Calculations on a Ga atom (bonded to 3 O at 1.79 to 1.83 Å and 1 F at 1.91 Å; bonded to the added F; 0.4 Å into the amorphous InGaZnO4 from the interface) at an O vacancy with added F (charge +1; 0.9 Å into the amorphous Al2O3 from the interface) in a stack of amorphous Al2O3 film on amorphous InGaZnO4 with hybrid DFT (HSE06) (remark: one small model of the interface; includes a wider rearrangement of the stack; atoms move off their sites) yield an intrinsic-atomic-orbital (IAO) charge of Ga (ground state) of 1.17 e.

With TASK, we obtain for P on Si's site near the interface of HfO2 on Si(001) (8.5 Å into the Si from interface 1, the upper (001) face of Si against HfO2) (remark: one site in one model; shallow levels aren't counted) a stable charge across the gap of Si of 1 e.